Calculated properties

Calculations on the gas-phase reaction SnMe3(OEt) → SnMe3(OH) + C2H4 with PBE0-D3(BJ) (remark: not checked against measurements) yield a ΔH^‡(298 K), single step of 248.6 kJ/mol and a ΔS‡ (298 K, 1 bar), one step of 5 J/(mol K). With rev-vdW-DF2, we obtain for P in place of one Si atom 5.1 Å below the Si-terminated C49-TiSi2(021) surface (axes a < c < b) (remark: the real surface would probably be partly covered by its own adatoms) a height h of P above the top atoms of the bare surface of -5.08 Å, a P displacement from the ideal lattice site of 0.01 Å, a P–Si nearest-neighbour distance of 2.53 Å, a P–Ti nearest-neighbour distance of 2.61 Å, an atoms-in-molecules (AIM) charge of phosphorus of -1.03 e and a maximum relaxation distance of any host atom of 0.05 Å.